am-InGaZnO4, O atom (bonded to 1 In and 2 Zn; 1.57 Å from the defect) at interstitial H (charge +1; as a hydroxyl; nearest metals Zn at 2.3 Å, Zn at 2.3 Å, Zn at 2.6 Å, Zn at 2.6 Å and In at 2.8 Å) | LAK on r2SCAN geometries (remark: such values missed their lab check; a learned potential made the glass) | C_Q(¹⁷O): 4.13 MHz